substitutional S (Ni site) at the (110) twin boundary of NiSi in the MnP structure, solute coverage of 1.47 nm⁻²; r²SCAN + Landauer transport (remark: this method missed its lab check on pure metals' clean boundaries; may not be converged); specific resistance added to the clean boundary's: 0.42 fΩ m²; specific resistance: 1.59 fΩ m²; mean electron reflection probability: 49.0 %; Landauer conductance per area: 0.3085 ×10¹⁵ S/m²
amorphous Ga2O3, O atom (bonded to 4 Ga; 2.66 Å from the defect) at an O vacancy holding two H (charge 0; as two H on metals; the missing O was bonded to 3 Ga; nearest metals Ga at 1.7 Å, Ga at 1.9 Å, Ga at 2.1 Å, Ga at 2.9 Å and Ga at 3.2 Å); HSE06 on r²SCAN geometries (remark: such values missed their lab check; a learned potential made the glass); quadrupole coupling C_Q of ¹⁷O: 3.38 MHz
gas-phase dissociative attachment (e + Ir(PF$_{3}$)$_{4}$ → PF$_{3}$ + Ir(PF$_{3}$)$_{3}$⁻); PBE0-D3(BJ)//ωB97X-D3(BJ) (remark: not checked against measurements); thermochemical threshold energy at 0 K: -1.35 eV
step H$_{2}$O* + I* → HI* + OH* on the Si-terminated (112) facet of the tetragonal phase of WSi$_{2}$; harmonic transition-state theory on r²SCAN+rVV10//rev-vdW-DF2 (remark: the same calculation in rev-vdW-DF2 missed its lab check on barriers; a lower minimum lies just before the saddle); log10 of the forward rate constant in s⁻¹ (200 °C, per site at unit coverages): 9.6; log10 of the forward rate constant in s⁻¹ (300 °C, per site at unit coverages): 10.1; log10 of the forward rate constant in s⁻¹ (400 °C, per site at unit coverages): 10.4